Simulation summary

TiWNiCu [P4mm], Pt substituting for Cu, 1 in 8 / LDA / electronic DOS in a window of about ±0.4 eV centered on the Fermi energy: 0.930 states/eV per atom / largest atomic spin magnetic moment: 0.000 μB
NaBa3RuO6 [R-3c] / DD-RSH-CAM (remark: not the ground state) / calculated width of the largest electronic gap close to EF: 3.975 eV / calculated E_LUMO − E_HOMO: 3.975 eV / largest atomic spin magnetic moment: 2.049 μB
La2NTe [Cccm], neutral Te vacancy, 32-atom cell / HSE06 / electronic DOS in a window of about ±0.4 eV centered on the Fermi energy: 0.463 states/eV per atom
Ag2Te3 [Immm], (001) surface, 5.0 Å thick layer / r2SCAN+SOC / work function φ: 5.34 eV
Sr4Zn2AlSi5 [P-6m2], silver replacing zinc (Ag_Zn), 1 out of 6 / PBEsol (remark: doubtful: the cells may differ in a second way, such as a distortion that only some of them made, so their differences needn't come from the stated change) / substitutional energy: 0.27 eV
HfTa4VC4 [R-3m], neutral V vacancy, 40-atom cell / r2SCAN / mean outward displacement of first-shell atoms from the defect site: 0.063 Å / greatest distance moved by any host atom: 0.077 Å
Sr4HfO6 [R-3c], neutral missing strontium atom (V_Sr) (8-fold site), 44-atom supercell / r2SCAN / net spin magnetization integrated over the cell: 2 μB / largest atomic spin magnetic moment: 0.483 μB
Mo2SSeTe2, chlorine replacing selenium (Cl_Se) in a sheet, 1 out of 6 / r2SCAN (remark: doubtful) / substitutional energy: 0.78 eV
Ti2Ta4Nb [P-1], (010) surface, 18.3 Å thick layer / vdW-DF3-opt2 / work function φ: 4.27 eV
CaHI [P4/nmm], sheet, 1 layer / GLLB-SC / calculated energy band gap: 6.38 eV
Mg2AlBiO6 [R3], tin replacing aluminum (Sn_Al), 1 out of 4 / PBEsol / calculated width of the largest electronic gap close to EF: 2.177 eV / calculated E_LUMO − E_HOMO: 0.000 eV
LaPt4CuGa2 [C2/m] / OFR2 / electronic DOS in a window of about ±0.4 eV centered on the Fermi energy: 0.421 states/eV per atom
ordered BaTe0.75Se0.25 [Im-3m] / HSE06 (remark: doubtful: the cell and its end members may not have kept one structure) / formation energy referenced to the Pm-3m phases of BaTe and BaSe: 24.05 meV per atom
V2Pt3S3Se7 [Cm], sheet, 1 layer / r2SCAN+D3(BJ) / average nearest-neighbor distance: 2.408 Å / vertical distance between the top and bottom atoms: 3.496 Å / lattice parameter a: 3.560 Å / length of lattice vector b: 29.71 Å
MgPdGa [Pnma] / r2SCAN+rVV10+SOC / electronic DOS in a window of about ±0.4 eV centered on the Fermi energy: 0.294 states/eV per atom
RbCl2F [P4/mmm], (110) surface, 8.4 Å thick layer / HSE06 / calculated energy band gap: 4.27 eV